First-principles data

Calculations on the reaction Ru(PhEt)(Et-chd) → Ru(PhEt)* + Et-chd* (Ru(PhEt)(Et-chd) = (1-ethyl-1,4-cyclohexadiene)(ethylbenzene)ruthenium) at a full inhibitor layer of acetic acid (bound by AcOH → C2H3O2* + ½ H2; 6.7 per nm²), less one molecule per cell, on bare Cu(111) slab (1.48 nm² surface unit cell, gas-phase pressure of 10 Pa) with transition-state theory on rev-vdW-DF2//r2SCAN+rVV10 (remark: not checked against measurements; a surface atom is drawn up, over an unknown barrier; from a constrained structure, not a true saddle; the final products' energy is unknown; the inhibitors move aside, over an unknown barrier; with estimated vibrations) yield a log₁₀ of the net reaction rate per surface site (s⁻¹) at 150 °C, side reactions ignored of -30.4, a log₁₀ of the net reaction rate per surface site (s⁻¹) at 250 °C, side reactions ignored of -24.5 and a log₁₀ of the net reaction rate per surface site (s⁻¹) at 350 °C, side reactions ignored of -20.4.
Calculations on tricarbonyl(cycloheptatriene)molybdenum adsorbed on a-HfO<sub>2</sub> (6.7 OH/nm²) (surface cell area 1.19 nm²) with optB88-vdW//r2SCAN+rVV10 (remark: not checked against measurements; one patch of a glass that a learned potential made) yield a molecular E<sub>ads</sub>, negative for exothermic adsorption of -1.29 eV.
With transition-state theory on r2SCAN+rVV10, we obtain for the reaction C3H7O* → C3H6 + OH* at a full inhibitor layer of isopropanol (bound by iPrOH → C3H7O* + ½ H2; 4.0 per nm²) on bare W(110) slab (surface cell area 1.48 nm²) (remark: this method missed its lab check on layers' densities and losses; with estimated vibrations) an Arrhenius E<sub>a</sub> of the forward reaction at 250 °C of 0.95 eV, a logarithmic forward prefactor log10(ν<sub>f</sub>/s⁻¹) at 250 °C of 13.5, a lg(k<sub>forward</sub>/s⁻¹) at 250 °C of 4.3 and a log10(k_−1/s⁻¹) for the reverse step at 250 °C of 7.3.
Calculations on the reaction Co(iPr-amd)2 → C16H33CoN4* + H* (by C-H scission, with the H going to the surface's N; Co(iPr-amd)2 = bis(N,N'-diisopropylacetamidinato)cobalt) on clean (100) surface of TiN (surface cell area 1.78 nm²) with r2SCAN+rVV10 (remark: this method missed its lab check on barriers) yield a transition-state energy referenced to the reactants at infinite separation of -1.63 eV.